formula  space group  system  measured  theory  remark  result
monoclinic Y₅O₇  C2/m, #12  +1.5% axial strain in the [010] direction  -  WC  -  calculated energy band gap 0.00 eV
tetragonal HfRh  P4/mmm, #123  in the NbRh lattice  -  WC  -  DOS within ~0.2 eV of E_F 0.850 states/eV per atom; Fermi velocity averaged over the Fermi surface 6.151 10⁵ m/s
trigonal Nb₂Mo₂S₅Se₃  P3m1, #156  P = 3 GPa  -  r2SCAN+D3(BJ)  -  calculated energy band gap 0.00 eV
orthorhombic Ir₃CuAl₄  Pmmm, #47  -  -  PBEsol  -  DOS within ~0.2 eV of E_F 0.375 states/eV per atom
tetragonal Ba₂PtHgN  P4/mmm, #123  -  -  r2SCAN  -  cell volume per atom 26.5 Å^3/atom
orthorhombic Nb₃V₅Pd  Imm2, #44  -  -  r2SCAN  -  a-axis length 3.174 Å; cell parameter along the b axis 9.185 Å; cell parameter along the c axis 9.322 Å; ρ 7.820 g/cc; average nearest-neighbor distance ⟨d_NN⟩ 2.630 Å
rhombohedral SrNiF₆  R3̄, #148  -  -  PBEsol  -  C33 57.22 GPa; C44 21.56 GPa; Poisson's ratio (Voigt–Reuss–Hill average) 0.319; polycrystalline longitudinal sound velocity 3.153 km s⁻¹; transverse elastic wave velocity in the polycrystal 1.625 km s⁻¹; Debye temperature from elastic constants 227.7 K
orthorhombic SrCu₃InS₄  Ama2, #40  -  -  HSE06  -  calculated energy band gap 1.93 eV
cubic Y₄Ir₇Pb₆  Im3̄m, #229  -0.5% axial strain in the [001] direction  -  r2SCAN+SOC  -  DOS within ~0.4 eV of E_F 0.396 states/eV per atom
rhombohedral Lu₆TaO₁₂  R3̄, #148  -2% (0001) biaxial strain  -  PBEsol  -  cell volume per atom 12.3 Å^3/atom
cubic Sr₂BiTaO₆  Fm3̄m, #225  -  -  MS0  -  conduction-band effective mass 0.57 m_e
orthorhombic FeSiO₃  Pmma, #51  -  -  SOGGA  -  net magnetization 0.80 μ_B/atom
triclinic HfTa₂AlC₄  P1, #1  P1-type order, 58% pairs of dissimilar atoms  -  PBEsol  -  cell volume per atom 11.0 Å^3/atom
tetragonal Ag₅FCl₄  I4/mmm, #139  -  -  r2SCAN  -  cell volume per atom 21.3 Å^3/atom
triclinic Tl₂GeSe₃  P1̄, #2  under biaxial strain of +1.5% in the (001) plane, other dimensions fixed  unstrained Tl2GeSe3 (triclinic, P-1): band gap 1.7 eV  WC  -  calculated energy band gap 1.17 eV
monoclinic Pt₇NiGe₄  C2/m, #12  -  -  optB88-vdW  doubtful: it includes the strain energy of another functional's geometry  formation energy -0.25 eV/atom
tetragonal Pd₄Ni₄Si₃Ge  I4mm, #107  -  -  HISS  -  DOS within ~0.4 eV of E_F 0.108 states/eV per atom
orthorhombic Ba₂MgAs₂  Ibam, #72  -  -  PBEsol  -  conduction-band effective mass 0.28 m_e
SnPb5S3Te3  Cm  -  -  N12  doubtful: it includes the strain energy of another functional's geometry  formation energy -0.31 eV/atom
KTlInTiCl6  R3  -  -  HSE06  -  calculated energy band gap 2.60 eV
rosiaite (PbSb₂O₆)  -  -  -  MACE-MPA-0 (machine-learned potential)  -  formation energy -1.61 eV/atom
chalcopyrite CdSiP₂  -  -0.8% axial strain in the [110] direction  -  HSE06  -  conduction-band effective mass 0.33 m_e
tetragonal La₂Ir₃CuIn₄  P4̄m2, #115  -  -  r2SCAN  -  DOS within ~0.2 eV of E_F 0.650 states/eV per atom
hexagonal Bi₂Si₃O₉  P6₃/m, #176  -  -  r2SCAN+D3(BJ)  -  harmonic mean of the directional hole effective masses 1.800 m_e